Simulation summary

hybrid DFT (HSE06) predicts that monoclinic Sr₂CdZnO₄ in P2₁/m, No. 11 has an energy of formation of -2.02 eV per atom. hybrid DFT (HSE06) gives cubic Ba₂ZrTiO₆ in Fm-3m, No. 225 a net moment of 0.00 μB per atom. DFT (r2SCAN) gives hexagonal Zr₂Ni₃Pt₃ in P-6m2, No. 187 a volume of 14.8 Å³ per atom. DFT (r2SCAN) predicts that cubic ScIr₂Al in Fm-3m, No. 225 has an energy of formation of -1.09 eV per atom. r2SCAN, static, by perturbation theory predicts that monoclinic Cs₂TeSe₃ in Cm, No. 8 has a powder-averaged static d of 36.37 pm/V and a largest static d for like polarisations of 82.52 pm/V. r2SCAN+rVV10 gives monoclinic BaMgB₂O₅ in C2, No. 5 a lowest optical vibration of 119 cm⁻¹, a highest vibration at Γ, with the longitudinal shift of 1489 cm⁻¹ and a total width of the hyperbolic ranges of 551 cm⁻¹. hybrid DFT (HSE06) gives orthorhombic Nb₃O₂Cl₅ in Pnnm, No. 58 a computed least direct gap of 1.77 eV. DFT (r2SCAN) predicts that delafossite CuRhO2 in R-3m has an electronic permittivity by r2SCAN of 9.72.